HSE06 (partly with r2SCAN force constants) + T-matrix and Boltzmann transport predicts that Br replacing O in ZnInGaO₄ [R3m] (ordered cell, site: O (nearest neighbors 1 Ga, 3 Zn), charge state: +1, defect conc.: 1e20 cm^-3, temperature: 300 K, relaxation-time approx., carrier scattering excluded) (remark: the same calculation in r2SCAN missed its lab check on dopants that give free carriers; the defect's scattering is probably a little low; the real, disordered material conducts heat much less well) has a phonon frequency (below which 50% of the heat is carried) of 1.3 THz and a phonon mean free path (below which 50% of the heat is carried) of 210 nm. r2SCAN + T-matrix and Boltzmann transport predicts that a substitutional La dopant in diamond (C) (RTA solution at 300 K, charge-neutral centers with 1 unpaired electron, N_def = 1×10^20 cm^-3) (remark: this method missed its lab check; leaves out scattering by the defect's spin or reorientation; rough, as its electronic state depends on the k-points; the force constants are rough) has a phonon frequency (below which 50% of the heat is carried) of 12 THz and a phonon mean free path (below which 50% of the heat is carried) of 120 nm. HSE06 (partly with r2SCAN force constants) + T-matrix and Boltzmann transport predicts that Mn replacing Zn in wurtzite ZnO (neutral charge state, spin moment 5 μB, defect density 1×10²⁰ cm⁻³, within the RTA at 300 K) (remark: the same calculation in r2SCAN missed its lab check; leaves out scattering by the defect's spin or reorientation) has a phonon frequency (below which 50% of the heat is carried) of 2.1 THz and a phonon mean free path (below which 50% of the heat is carried) of 170 nm. HSE06 (partly with r2SCAN force constants) + T-matrix and Boltzmann transport gives Zn replacing Si in 4H-SiC [P6₃mc] (4H polytype, hexagonal Si site, charge state -1, 1 unpaired electron, free-carrier scattering neglected, defect concentration 1×10²⁰ cm⁻³, T = 300 K, RTA) (remark: the same calculation in r2SCAN missed its lab check on dopants that give free carriers; the defect's scattering is probably a little low; leaves out scattering by the defect's spin or reorientation; rough, as its electronic state depends on the k-points) a phonon frequency (below which 50% of the heat is carried) of 2.6 THz and a phonon mean free path (below which 50% of the heat is carried) of 1800 nm. PBEsol (partly with r2SCAN force constants) + T-matrix and Boltzmann transport predicts that W replacing Ga in corundum-type Ga₂O₃ (BTE-RTA, T = 300 K, q = +3, n_def = 1e20 cm⁻³, carrier-phonon scattering not included) (remark: the same calculation in r2SCAN missed its lab check on dopants that give free carriers; the defect's scattering is probably a little low) has a phonon frequency (below which 50% of the heat is carried) of 2.2 THz and a phonon mean free path (below which 50% of the heat is carried) of 50 nm. r2SCAN + T-matrix and Boltzmann transport predicts that interstitial Zn in zinc-blende GaAs [F-43m] (charge +1, 1 unpaired electron, no free-carrier scattering, 1e20 defects/cm³, 300 K, relaxation-time approximation) (remark: this method missed its lab check on dopants that give free carriers; the defect's scattering is probably a little low; leaves out scattering by the defect's spin or reorientation) has a phonon frequency (below which 50% of the heat is carried) of 1.4 THz and a phonon mean free path (below which 50% of the heat is carried) of 180 nm. HSE06 (partly with r2SCAN force constants) + T-matrix and Boltzmann transport gives Zn replacing Si in β-Si₃N₄ [P6₃/m] (neutral charge state, spin moment 2 μB, defect density 1×10²⁰ cm⁻³, within the RTA at 300 K) (remark: the same calculation in r2SCAN missed its lab check; leaves out scattering by the defect's spin or reorientation; may not be converged in the phonon mesh; this method makes the pure crystal's conductivity far too high; the force constants are rough) a phonon frequency (below which 50% of the heat is carried) of 2.6 THz and a phonon mean free path (below which 50% of the heat is carried) of 430 nm. r2SCAN + T-matrix and Boltzmann transport predicts that In replacing Zn in zinc-blende ZnTe (BTE-RTA, T = 300 K, q = +1, n_def = 1e20 cm⁻³, carrier-phonon scattering not included) (remark: this method missed its lab check on dopants that give free carriers; the defect's scattering is probably a little low; the change in the bonds probably reaches beyond the atoms calculated) has a phonon frequency (below which 50% of the heat is carried) of 0.96 THz and a phonon mean free path (below which 50% of the heat is carried) of 400 nm. r2SCAN + T-matrix and Boltzmann transport predicts that Ce replacing Ga in wurtzite GaN [P6₃mc] (BTE-RTA, T = 300 K, q = +1, n_def = 1e20 cm⁻³, carrier-phonon scattering not included) (remark: this method missed its lab check on dopants that give free carriers; the defect's scattering is probably a little low) has a phonon frequency (below which 50% of the heat is carried) of 4.0 THz and a phonon mean free path (below which 50% of the heat is carried) of 150 nm. r2SCAN + T-matrix and Boltzmann transport gives As replacing O in rutile SnO₂ (charge state +5, off-site As (interstitial–vacancy-like), free-carrier scattering neglected, defect concentration 1×10²⁰ cm⁻³, 300 K, RTA) (remark: this method missed its lab check on dopants that give free carriers; the defect's scattering is probably a little low; its structure depends on the supercell's size) a phonon frequency (below which 50% of the heat is carried) of 1.8 THz and a phonon mean free path (below which 50% of the heat is carried) of 63 nm.